Calculated properties

- trigonal SnMoSe$_4$ (space group P$\bar{3}$m1, #164): TPSS (remark: doubtful) electronic density of states near the Fermi level (within about 0.2 eV) 0.284 states/eV per atom
- monoclinic W$_2$V$_2$S$_7$Se (space group Pm, #6): HSEsol calculated energy band gap 0.00 eV
- rhombohedral VCo$_2$Ni (space group R$\bar{3}$m, #166): PBE volume per atom 11.0 Å³ per atom
- rhombohedral YAlO$_3$ (space group R32, #155): PBEsol lattice parameter a 5.335 Å, c-axis lattice parameter 13.77 Å, mass density 4.812 g/cm³, mean distance to the closest neighbouring atom 2.007 Å, minimum first-shell distance around O 1.966 Å, largest O–ligand distance in the first coordination shell 2.133 Å [experiment: YAlO3 (orthorhombic, Pnma): density 5.35 g/cm³ (single crystal, undoped)]